Calculations on PdPtGeSi in Pm, monoclinic with r²SCAN yield a shortest Ge–neighbor distance in the first coordination shell of 2.493 Å and a distance from Ge to its farthest first-shell neighbor of 2.938 Å.
Calculations on a nanosheet of ordered Sn0.5Ge0.5STe0.25Se0.75 (both in-plane lattice constants changed by -1.6%) with GGA-PBEsol (remark: doubtful: the k-mesh, or the interpolation on it, may be too coarse) yield a shortest Ge–neighbor distance in the first coordination shell of 2.455 Å.
Calculations on ordered Si2.5Ge0.5P4 in Pm, monoclinic with GGA-PBE yield a shortest Ge–neighbor distance in the first coordination shell of 2.347 Å and a distance from Ge to its farthest first-shell neighbor of 2.411 Å.
With rev-vdW-DF2, we obtain for Sn3GeO4 in C2/m a shortest Ge–neighbor distance in the first coordination shell of 1.977 Å and a distance from Ge to its farthest first-shell neighbor of 1.977 Å.
Calculations on ordered NiSi0.25Ge0.75 in Pm, monoclinic with r²SCAN yield a shortest Ge–neighbor distance in the first coordination shell of 2.319 Å and a distance from Ge to its farthest first-shell neighbor of 2.802 Å.
Calculations on VW3Ge2Si6 in Cm with GGA-PBEsol yield a shortest Ge–neighbor distance in the first coordination shell of 2.589 Å and a distance from Ge to its farthest first-shell neighbor of 2.696 Å.
Calculations on GeSi2O6 in C222, orthorhombic (under biaxial strain of -2% in the (100) plane) with GGA-PBEsol (remark: doubtful) yield a shortest Ge–neighbor distance in the first coordination shell of 1.743 Å and a distance from Ge to its farthest first-shell neighbor of 1.743 Å.
Calculations on ordered Sn0.5Ge0.5Se0.25Te0.75 in Cm, monoclinic with GGA-PBE yield a shortest Ge–neighbor distance in the first coordination shell of 2.860 Å and a distance from Ge to its farthest first-shell neighbor of 3.344 Å.